Computed values

Within r2SCAN+rVV10, a surface Zn atom (bonded to 3 O, and to Cl of the adsorbate; 1.3 Å below the adsorbate-free surface's top heavy atom) beside the adsorbed product of the step O-SnCl3* + H2O → O-SnCl2(OH)* + HCl (earlier: SnCl4 binds at O-H and loses Cl as HCl) on hydroxyl-covered wurtzite-type ZnO(0001) bearing 5.6 bridge-bonded OH groups per square nanometer (0.92 nm⁻² coverage) (remark: the slab has an unscreened polarization field; the product may have lower forms) is found to have a length of the shortest zinc–oxygen bond of 1.95 Å, a length of the longest zinc–oxygen bond of 1.97 Å and a r(Zn_surf–Cl_ads) of 2.29 Å.